At the LDA level, TaNbW2As8 (space group Cm) (remark: doubtful: it includes the strain energy of another functional's geometry) shows a formation energy of -0.34 eV/atom.

According to r2SCAN+D4, the (100) surface of Zn2CdO3 (space group Cmc21) (5.1 Å film) (remark: doubtful: it includes the strain energy of another functional's geometry) has a surface energy of 1.19 J m-2.

According to PBEsol, the (110) surface of CoNiAl2 (space group P4/mmm) (8.2 Å thick layer) has an electronic DOS in a window of about ±0.2 eV centered on the Fermi energy of 0.563 states/eV per atom, a spin polarisation near the Fermi level of 5.49 % and a largest local magnetic moment (spin contribution) of 0.299 μ_B.

According to HSE06@PBE, the (100) surface of Ba2CaB2O6 (space group C2/m) (12.6 Å film) has a CBM depth below vacuum of 0.83 eV.